DFT results

Q: What does PBEsol give for a Nb-for-Hf substitution in Hf2TiN3 (I4/mmm) (1 in 10)?
A: The cell length a is 3.119 Å, the c-axis lattice parameter is 13.23 Å, the mean distance between the dopant and its 6 nearest neighbours is 2.229 Å and the relative change in volume per atom is -0.536 %.

Q: What does GFN1-xTB (tight binding) give for a N-for-C substitution (site 6 of 6) in MoSi5C6 (Cm) (1 in 18)?
A: The mean density of states in a window of roughly ±0.4 eV centred on EF is 0.186 states/eV per atom.

Task: estimate the PBE result for a slab cut parallel to the (010) plane of CoMnP2 (about 10 Å thick (on the ordered crystal's own axes), with Sb for the outermost P).
Answer: mean density of states in a window of roughly ±0.2 eV centred on EF 0.806 states/eV per atom, spin polarization ratio near the Fermi energy -33.97 % and maximum spin magnetic moment on a single atom 2.560 Bohr magnetons

Task: estimate the r2SCAN result for a Ce-for-Ge substitution (site 5 of 5) in ordered Si0.5Ge2.5N4 (Pm) (1 in 10).
Answer: calculated widest band gap in the vicinity of the Fermi level 1.549 eV and calculated energy separation between the highest filled and lowest empty states 1.549 eV

Q: What does PBE+rVV10L give for a neutral Ge-on-Zn antisite defect (site 1 of 2) in Zn2SnGeO6 (R3) (40-atom cell, from the pure elements) (remark: doubtful: it includes the strain energy of another functional's geometry)?
A: The formation energy is 1.80 eV.

Q: What does PBE+D3(BJ) give for the (11-20) surface of Al2PAs (P3m1) (7.9 Å film)?
A: The ionization energy is 5.66 eV.

Task: estimate the PBE result for a neutral Se vacancy in PtSeTe (P3m1) (27-atom cell).
Answer: mean outward NN displacement Δr around the defect 0.055 Å and maximum change in position of a host atom 0.096 Å

Task: estimate the PET-MAD-S 1.6+D3(BJ) (machine-learned potential) result for WMoSe3Te (Pmc2_1).
Answer: E_f -0.55 eV atom⁻¹

Q: What does PBEsol give for a (100) slab of Mn2InB2 (Cmmm) (4.3 Å film) (remark: doubtful)?
A: The mean density of states in a window of roughly ±0.2 eV centred on EF is 1.452 states/eV per atom.

Q: What does r2SCAN+rVV10 give for a neutral O vacancy (next to 2 Hf and 1 Zr) in Hf2ZrSnO8 (Pmmm) (24-atom cell)?
A: The calculated widest band gap in the vicinity of the Fermi level is 2.451 eV and the calculated energy separation between the highest filled and lowest empty states is 0.000 eV.

Q: What does TPSS give for a neutral vacancy on the Ge sublattice in Ge2SiC (P-4m2) (32-atom cell)?
A: The mean density of states in a window of roughly ±0.4 eV centred on EF is 0.197 states/eV per atom.

Task: estimate the LDA result for the (0001) surface of rhombohedral Sb (R-3m) (14.7 Å film).
Answer: E_surf 0.36 J m⁻²

Task: estimate the r2SCAN+D3(BJ)-ATM result for a nanosheet of β-GaS (4 layers).
Answer: conduction-band effective mass 0.50 m_e

Q: What does PBE give for a (101) slab of Li2PdH4 (I4/mmm) (3.7 Å film)?
A: The ionization energy is 5.59 eV.

Q: What does PET-OMAD-S (machine-learned potential) give for Ta substituting for W in WIrO4 (Cmmm) (1 in 4)?
A: The substitution energy is -2.73 eV.

Task: estimate the EAM (force field) result for Fe2CoNi (Cmcm) (remark: doubtful: it relaxed to a cell whose proportions differ from the given one's by over 8%).
Answer: wavenumber of the lowest-lying optical phonon at the Brillouin zone centre (negative if imaginary) 73.08 cm⁻¹

Task: estimate the PBEsol result for a (11-20) slab of Si3CGe2 (P3m1) (3.6 Å film).
Answer: electron affinity χ 4.41 eV

Q: What does PBEsol give for a neutral La vacancy in hexagonal La2O3 (P-3m1) (30-atom cell)?
A: The net spin magnetisation per cell is 3 Bohr magnetons and the maximum spin magnetic moment on a single atom is 0.177 Bohr magnetons.

Task: estimate the PBE result for a (11-20) slab of In2GaAl2Sb5 (R3m) (9.0 Å film).
Answer: E_surf 0.41 J m⁻²

Q: What does PET-MAD-S 1.6 (machine-learned potential) give for Cd2HgZn2S5 (R3m)?
A: The VRH shear modulus G is 19.89 GPa, the Young's modulus (Voigt–Reuss–Hill average) is 53.96 GPa, the elastic stiffness constant C11 is 86.37 GPa, the elastic stiffness constant C12 is 49.79 GPa, the elastic stiffness constant C13 is 44.51 GPa and the elastic stiffness constant C33 is 118.8 GPa.

Q: What does r2SCAN give for a neutral Ge-on-W antisite defect in WGeSi (I4mm) (27-atom cell)?
A: The mean density of states in a window of roughly ±0.4 eV centred on EF is 0.224 states/eV per atom.

Q: What does PBEsol give for Cs4SnTe2S2 (Cmm2) (remark: doubtful)?
A: The direction-averaged hole mass mh (harmonic mean) is 1.174 m_e.

Q: What does PBEsol give for a neutral vacancy on the N sublattice (next to 2 Ge and 1 Si) in ordered Ge1.5Si1.5N4 (P-6) (28-atom cell)?
A: The mean outward NN displacement Δr around the defect is -0.067 Å and the maximum change in position of a host atom is 0.137 Å.

Task: estimate the PBEsol result for the (110) surface of TaTe4 (P4/mcc) (13.8 Å film).
Answer: workfunction 3.99 eV

Task: estimate the rev-vdW-DF2 result for LaIrGe3 (I4mm).
Answer: mean density of states in a window of roughly ±0.2 eV centred on EF 0.295 states/eV per atom

Q: What does PBE give for a (11-20) slab of ordered AgCl0.5Br0.5 (R-3m) (7.9 Å film) (remark: doubtful: it includes the strain energy of another functional's geometry)?
A: The E_surf is 0.20 J m⁻².

Q: What does LDA give for HfZrBr4Cl4 (P2)?
A: The highest Γ-point phonon frequency of the simulation cell is 381.9 cm⁻¹.

Task: estimate the PBE result for a (11-20) slab of Pb4SnSe5 (R-3m) (8.7 Å film).
Answer: avg. NN distance rNN 2.861 Å, vertical distance between the film's topmost and bottommost nuclei 6.526 Å and minimum interatomic distance 2.783 Å

Task: estimate the rev-vdW-DF2 result for Hf2TiS6 (C2/m).
Answer: calculated band-gap energy 0.30 eV

Q: What does r2SCAN+rVV10 give for P substituting for Se in a sheet of NbSSe (8.33% P) (remark: doubtful: the cells may differ in a second way, such as a distortion that only some of them made, so their differences needn't come from the stated change)?
A: The mean density of states in a window of roughly ±0.4 eV centred on EF is 0.619 states/eV per atom.

Task: estimate the WC result for a (100) slab of Zr4CN (Cmmm) (7.6 Å film).
Answer: workfunction 2.95 eV

Task: estimate the PBE result for a (100) slab of ordered W0.5Mo0.5Si2 (C2/m) (15.6 Å film).
Answer: workfunction 4.59 eV